DFT results

* Ni2AgIn2, (0001) film, about 10 Å thick (on the ordered crystal's own axes), with Bi for the outermost In: HSE06 electronic density of states near the Fermi level (within about 0.2 eV) 0.353 states/eV per atom
* Fe5GaAl4 (P4/mmm), (110) surface, 8.1 Å film: HSE06 electronic density of states near the Fermi level (within about 0.2 eV) 0.191 states/eV per atom, degree of spin polarisation around E_F 33.77 %, largest on-site spin moment 2.922 Bohr magnetons
* MoCo2Pt, (100) film, about 7 Å thick, with Ni for the outermost Co: r2SCAN electronic density of states near the Fermi level (within about 0.2 eV) 0.923 states/eV per atom, degree of spin polarisation around E_F -3.56 %, largest on-site spin moment 1.755 Bohr magnetons
* Ge2Te3 (R-3m): LDA electronic density of states near the Fermi level (within about 0.2 eV) 0.549 states/eV per atom
* SrPt2CuGa (I-4m2): HISS electronic density of states near the Fermi level (within about 0.2 eV) 0.307 states/eV per atom
* Ca5Pd4Ag (P4/mmm), (101) surface, 10.3 Å film: r2SCAN+SOC electronic density of states near the Fermi level (within about 0.2 eV) 0.446 states/eV per atom
* Hf2TaRu (P4/mmm), (110) facet, 9.1 Å film: PBEsol electronic density of states near the Fermi level (within about 0.2 eV) 0.851 states/eV per atom
* NbNi3 (P63/mmc): HSE06 electronic density of states near the Fermi level (within about 0.2 eV) 0.377 states/eV per atom